Simulation summary

HSE gives tetragonal AgAuCa2 (P4/mmm) a bulk modulus of 41 GPa.
PET-MAD-S 1.6 (machine-learned potential) gives cubic AuBaBiSr (F-43m) a bulk modulus of 32 GPa.
PET-OMAD-S (machine-learned potential) predicts that cubic Au3BLa (Pm-3m) has a bulk modulus of 116 GPa.
SevenNet-0 (machine-learned potential) gives monoclinic Bi2InO8Tl (C2/m) a bulk modulus of 33 GPa.
LDA predicts that trigonal As2H2O6Zr (P-3) has a bulk modulus of 35 GPa.
GGA-PBEsol predicts that K2CaCl4 (C2/m) has a bulk modulus of 17 GPa.
GGA-PBEsol predicts that tetragonal GePRu2Y (I4mm) has a bulk modulus of 168 GPa.
GGA-PBEsol gives MgCeCo2P2 (P-3m1) a bulk modulus of 140 GPa.
PET-OMAD-S (machine-learned potential) gives triclinic Br3Cl3Li5Na (P1) a bulk modulus of 21 GPa.
GGA-PBEsol predicts that rhombohedral AlCOY (R-3m) has a bulk modulus of 162 GPa.
HSEsol gives cubic FeSbY3 (Pm-3m) a bulk modulus of 59 GPa.
GGA-PBEsol gives tetragonal NTiV (P4/nmm) a bulk modulus of 245 GPa.
GGA-PBEsol predicts that Nb4Ni4SiGe3 (I4mm) has a bulk modulus of 208 GPa.
GGA-PBEsol gives orthorhombic AuTa (Cmme) a bulk modulus of 199 GPa.
BLYP+D4+SOC gives trigonal FrLi3S2 (P-3m1) a bulk modulus of 8 GPa.
Stillinger-Weber (force field) gives Cd5S3Te2 (Imm2) a bulk modulus of 52 GPa.
MACE-MPA-0 (machine-learned potential) gives orthorhombic Pb4S4SeSr (Imm2) a bulk modulus of 48 GPa.
GGA-PBEsol gives trigonal CSi3Sn4 (P3m1) a bulk modulus of 68 GPa.
r²SCAN predicts that orthorhombic Cd2S3Sn (Immm) has a bulk modulus of 71 GPa.
GGA-PBEsol gives Cd5ZnSeS3Te2 (Cm) a bulk modulus of 53 GPa.
PET-MAD-S 1.6 (machine-learned potential) gives orthorhombic C4HfMo2Nb (Cmmm) a bulk modulus of 279 GPa.
r²SCAN gives SrCa2Te3 (P-3m1) a bulk modulus of 38 GPa.
PET-OMat-S (machine-learned potential) predicts that tetragonal AuGa2La3 (P4/mmm) has a bulk modulus of 54 GPa.
GGA-PBEsol predicts that hexagonal CHfTeZr (P-6m2) has a bulk modulus of 152 GPa.